Simulation summary

PBE+D3(BJ) run on Cs₃CdPb₂F₉ [P3̄m1] (remark: doubtful: it includes the strain energy of another functional's geometry) finished: energy relative to the composition-weighted average of CsPbF₃ and CsCdF₃ in their Pm3̄m forms = -2.504 meV per atom